{"formula": "amorphous InGaZnO4 (cooled at 270 K/ps)", "case": "H atom (neighbours Ga at 1.54 Å (which has 3 O); nearest O at 2.70 and 2.80 Å) at an O vacancy holding one H (charge -1; as H on metal; the missing O was bonded to 2 In and 1 Ga; nearest metals In at 1.8 Å, Ga at 2.1 Å, In at 2.4 Å, In at 3.5 Å and Ga at 3.5 Å)", "xc": "HSE06 on r2SCAN geometries", "remark": "such values missed their lab check, which had only other elements; a learned potential made the glass; it may ionize in a larger cell; metals trap two of the electrons, and in HSE06 such forms are almost never as stable as charge +1", "NQCC C_Q for ²H [MHz]": 0.081, "quadrupolar asymmetry": 0.01}